DFT results

| Formula | Symmetry | System | Method | Ionization energy [eV] | experiment |
|---|---|---|---|---|---|
| AsSe2 | C2/m | two-dimensional structure, 2-layer slab | vdW-DF2 | 5.28 | - |
| cesium bromide | P6_3/mmc | (11-20) face, 12.4 Å slab | DFT (r2SCAN) | 5.29 | CsBr (Pm-3m): ionisation energy 7.29 eV (photoelectric threshold) |